Computed values

SrMg4Pt intermetallic (space group Pmma) | r²SCAN | Pt 5d electron count per atom (filled states) 9.5 | occupied Pt 5d band center relative to the Fermi level -3.37 eV